DFT results

crystal, space group, system, theory, remark, result
Co16Zr6Ge7, Fm-3m, "neutral Zr vacancy, Zr-rich regime", DFT (r2SCAN), -, unrelaxed formation energy 4.49 eV; change of net moment 0.0 μB
yavapaiite-type BaGeP2O8, C2/m, "neutral P vacancy, P-rich regime", DFT (r2SCAN), -, unrelaxed formation energy 16.35 eV; change of net moment 1 μB
PdLa4O7, C2/m, "neutral O vacancy, O-rich chemical potentials, position 4i, (x, y, z) = (0.37, 0, 0.3)", DFT (r2SCAN), "Another defect let the crystal relax to a form that is 3 meV per atom lower, so the crystal is unstable at 0 K", unrelaxed formation energy 4.52 eV; change of net moment 0.0 μB
Zr2ScMgN4, Imma, "neutral Mg vacancy, Mg-rich regime", DFT (r2SCAN), -, unrelaxed formation energy 3.37 eV; change of net moment 0.0 μB
La2Nd2H, P4/mmm, "neutral H vacancy, H-rich", r2SCAN+rVV10, -, unrelaxed formation energy 1.26 eV
KNOF2, Pnma, "neutral F vacancy, F-rich regime", DFT (r2SCAN), -, unrelaxed formation energy 3.38 eV; change of net moment 1 μB
B8 barium oxide, -, "neutral Ba vacancy, Ba-rich regime", DFT (r2SCAN), -, unrelaxed formation energy 8.58 eV; change of net moment 0.0 μB
ZnAlAsSe, R3m, "neutral Zn vacancy, Zn-rich", DFT (r2SCAN), -, unrelaxed formation energy 3.38 eV